DFT results

With r²SCAN shifted to the HSE06 gap, we obtain for MnNd$_4$OSe$_6$ in P6$_3$mc, No. 186 an ordinary index n$_o$ at 589 nm (E ⊥ c) of 2.90 and an index of refraction along c at a wavelength of 589 nm of 2.98.

With r²SCAN+rVV10, we obtain for Cr$_5$KTe$_8$ in C2/m, No. 12 an average Bader volume per K atom of 24.4 Å3, an average Bader volume per Cr atom of 12.2 Å3 and an average Bader volume per Te atom of 36.4 Å3.

Calculations on SnGaInCa in Pmmm, No. 47 with DFT-r2SCAN yield a principal EFG component V$_{zz}$ at the Sn site of 14.6 ×10²¹ V/m² and a (V$_{xx}$ − V$_{yy}$)/V$_{zz}$ at the Sn site of 0.24.

Calculations on IrPd$_2$Se$_6$ in C2/m, No. 12 with r²SCAN+rVV10 yield a reflectance at a wavelength of 450 nm of 56 %, a reflectance at a wavelength of 550 nm of 57 %, a reflectance at a wavelength of 633 nm of 60 % and a reflectance at a wavelength of 650 nm of 59 %.

With DFT-r2SCAN, we obtain for Ba5Pu2O12 in P-1 an average electron effective mass of 48.00 mₑ.

Calculations on Al$_2$Sc$_6$C in Fm-3m, No. 225 with DFT-r2SCAN yield a principal EFG component V$_{zz}$ at the Sc site of -5.33 ×10²¹ V/m², a (V$_{xx}$ − V$_{yy}$)/V$_{zz}$ at the Sc site of 0.00, a Sc quadrupolar coupling constant C$_Q$ (absolute value) of 28.3 MHz, a highest NQR transition frequency for Sc of 6.07 MHz, a principal EFG component V$_{zz}$ at the Al site of 0.00 ×10²¹ V/m² and a principal EFG component V$_{zz}$ at the C site of 0.00 ×10²¹ V/m².

Calculations on CoAsO$_2$Cl in P2$_1$/m, No. 11 with r²SCAN+U yield an E$_{form}$ of -1.19 eV/atom.

Calculations on Mn$_3$NiMgO$_8$ in R-3m, No. 166 with r²SCAN+U yield a magnetization M of 0.54 μ_B/atom.

With DFT-r2SCAN, we obtain for IrMnCaGe$_2$ in I-4m2, No. 119 a density of states at the Fermi energy including spin-orbit interaction of 0.41 per eV per atom.

Calculations on C$_{14}$H$_{18}$O$_3$ in P2$_1$, No. 4 with r²SCAN+rVV10 yield an electron effective mass m$_n$* (density of states) of 6.6 mₑ, a conduction band effective density of states N$_c$ at 300 K of 4.2e+20 cm^-3, an energy separation to the next conduction band of 0.04 eV, an effective mass of a hole (m*$_h$) of 13 mₑ, a hole density-of-states effective mass of 8.6 mₑ and a valence band effective density of states N$_v$ at 300 K of 6.4e+20 cm^-3.

Calculations on SrPd4Bi12 in Im-3 with r²SCAN+rVV10 yield a volume of 28.5 Å^3/atom.

Calculations on C14H24FeKN8 in I4/m with r²SCAN + spin-orbit coupling yield a Fe orbital moment for magnetization along the c axis of 0.034 μB and a Fe orbital magnetic moment (spin quantization axis along [140]) of 0.036 μB.